First-principles data

Within PBEsol, InSc5N6 (C2/m) is found to have a theoretical band gap Eg of 0.6 eV. Within PBEsol, GaTlSeTe (Pm) (remark: doubtful: the gap is so narrow that the bands may be inverted) is found to have an effective mass of electrons of 0.44 mₑ. Within SevenNet-l3i5 (machine-learned potential), AlBN2 (Pmma) (remark: doubtful: it includes the strain energy of another functional's geometry) is found to have a formation energy from the elements of -0.8 eV atom⁻¹. SnIn3Cu4 (Pmm2) (uniaxial strain ε = -1% along [100]) was studied in PET-OMat-S (machine-learned potential), where its elastic strain energy equals 0.335 meV atom⁻¹ and its applied uniaxial stress (σ > 0 for tension) equals -0.514 GPa.